GGA-PBEsol run on rhombohedral Rh3Mg3Ge (space group R-3m) finished: mean atomic volume = 15.8 A^3/atom
r2SCAN meta-GGA run on monoclinic TiMgO3 (space group C2/m), on the lattice of MgSiO3 finished: mean nearest-neighbour distance = 1.800 Å, average distance from the Ti site to its 4 nearest neighbors = 1.783 Å
GGA-PBEsol run on CuGaSeTe (space group Cc) finished: lattice parameter a = 8.169 Å, b-axis length = 8.169 Å, unit-cell edge length c = 7.024 Å, crystal density = 5.878 g/cc, mean nearest-neighbour distance = 2.440 Å, cell angle beta (conventional cell) = 125.0 °
HSE06 hybrid DFT run on orthorhombic Ti3ScN4 (space group Cmmm) finished: E_form = -1.89 eV per atom